DFT results

1. CeNi₂Zn (P6₃/mmc): DFT-r2SCAN density ρ 8.67 g/cm^3, energy relative to competing phases 47 meV/atom, cohesive energy 4.01 eV per atom, density of states at the Fermi level 0.93 per eV per atom
2. Ti₉SnO₂₀ (C2/m), Au_Ti center: r2SCAN, against HSE06's band edges donor CTL below the CB minimum 1.75 eV, defect acceptor level above the valence band edge 1.81 eV, deepest defect transition level, from the nearer of the VBM and CBM 1.69 eV
3. CdBe₄Te₅ (I4̄), V_Cd⁰ center, Cd-rich: r2SCAN+rVV10 formation enthalpy 2.71 eV
4. Ba₂CuO₄ (I4/mmm): DFT-r2SCAN formation energy -1.93 eV per atom
5. Rb3Ca2F7 (I4/mmm): a learned potential, harmonic, on a structure that the potential relaxed and DFT didn't lowest Γ-point optical phonon frequency from a machine-learned potential (negative if imaginary) 44 1/cm, highest Γ-point phonon frequency without LO-TO splitting (machine-learning potential) 451 1/cm, lowest vibrational wavenumber among modes that double the unit cell (machine-learned force field, negative when imaginary) -47 1/cm, largest imaginary phonon frequency from a machine-learning potential (given as negative, 0 if none) -47 1/cm, MLIP maximum phonon frequency 509 1/cm
6. Zr₃O (P6₃22): DFT-r2SCAN surface energy of the most stable facet and termination 1.76 J/m2
7. Ag₃BiCl₆ (R3̄): DFT-HSE06 computed min. direct gap 3.89 eV
8. D019 Fe₃Ga: DFT-r2SCAN density ρ 8.11 g/cm^3, energy relative to competing phases 39 meV/atom, cohesive energy 4.29 eV per atom, density of states at the Fermi level 0.48 per eV per atom
9. Li₄ZrTiN₄ (P3̄m1): DFT-r2SCAN net magnetic moment μ 0.00 Bohr magnetons per atom
10. Ba3Ga3N5 (C2/c), compare: mixture: LDA against the same mixture relaxed again ΔE_LDA vs. competing-phase mixture 14 meV/atom
11. SrIrIn₂ (Cmcm): DFT-r2SCAN density ρ 8.72 g/cm^3, energy relative to competing phases -25 meV/atom, cohesive energy 3.95 eV per atom, density of states at the Fermi level 0.48 per eV per atom
12. Ag2HgSe2 (P21/c): r2SCAN+rVV10 G 13 GPa, Young's modulus E 37 GPa
13. Zr₂N₂S (P6₃/mmc): r2SCAN+rVV10 G 80 GPa, Young's modulus E 207 GPa
14. Y₃InN (Pm3̄m), V_N⁰ center: DFT-r2SCAN change in net spin moment caused by a single vacancy 0.00 μB
15. Mg3CdS4 (P-4m2), (114) surface: r2SCAN+rVV10 surface energy γ 0.72 J/m2
16. NaSr₂AlP₃ (C2/m): r2SCAN+rVV10 density ρ 3.19 g/cm^3, energy relative to competing phases -13 meV/atom, cohesive energy 3.86 eV per atom
17. rock-salt TiN (Fm-3m), (100) surface: r2SCAN+rVV10 workfunction 2.82 eV; vs expt.: TiN (Fm-3m): work function 3.75 eV
18. BeSnSb₂ (I4̄2d): HSE06+D3 computed min. direct gap 0.70 eV, computed Eg^SOC 0.24 eV, density ρ 5.81 g/cm^3, energy relative to competing phases 18 meV/atom
19. Na4FeO4 (P-1), (112) surface: r2SCAN+rVV10 (remark: about 1.1 eV less on a face of like energy) EA (semi-local DFT) 2.85 eV, semilocal ionization energy 4.00 eV
20. (013) Sc₅Ni₄Si₆ surface (Immm), spin polarisation off: DFT-PBEsol workfunction 3.71 eV
21. (010) Mg₇Tl₅ surface (Cmmm): DFT-r2SCAN workfunction 3.87 eV
22. CuAu-ordered InAlAs₂: DFT-r2SCAN G 36 GPa, Young's modulus E 91 GPa
23. La3ScO6 (R-3), (21-34) surface: DFT-r2SCAN IP 4.30 eV
24. NdAuIn (P6̄2m): DFT-PBEsol (remark: 4f moments left out) net magnetic moment μ 0.00 Bohr magnetons per atom
25. CaMo₂O₇ (P2₁), Cu_Ca center: r2SCAN, against HSE06's band edges donor CTL below the CB minimum 4.22 eV, depth of the deepest Cu level 1.69 eV, defect acceptor level above the valence band edge 3.40 eV
26. wurtz-stannite Cu₂MgSiSe₄: DFT-HSE06 computed min. direct gap 2.10 eV
27. Tm2Pt (Pnma): DFT-r2SCAN lowest antisite pair formation energy 3.19 eV
28. (100) Sc₁₆Ge₇SbSe₃₂ surface (P4̄3m): DFT-r2SCAN surface energy γ 0.37 J/m2
29. antiperovskite Sc3InN (Pm-3m), (110) surface: DFT-r2SCAN surface energy γ 1.86 J/m2
30. Ba₃Pd₂Cu (Pnma): r2SCAN+rVV10 G 13 GPa, Young's modulus E 34 GPa
31. (101) MgPd₅Sb surface (P4/mmm): DFT-r2SCAN workfunction 4.52 eV
32. Hf3Zn3N (Fd-3m): DFT-r2SCAN G 95 GPa, Young's modulus E 235 GPa